First-principles data

We ran r2SCAN on an O atom (bonded to 2 In and 1 Ga; 3.08 Å from the defect) at an O vacancy holding one H (charge -1; as H on metal; the missing O was bonded to 2 In and 1 Ga; nearest metals Ga at 1.8 Å, In at 2.2 Å, Zn at 2.7 Å, Ga at 3.0 Å and In at 3.2 Å) in amorphous InGaZnO4 with a low mass density of 4.75 g cm⁻³ (remark: such values missed their lab check; a learned potential made the glass; it may ionize in a larger cell; metals trap two of the electrons, and in HSE06 such forms are almost never as stable as charge +1) and found that its ¹⁷O C_Q is 5.24 MHz and its quadrupolar asymmetry parameter η_Q is 0.42.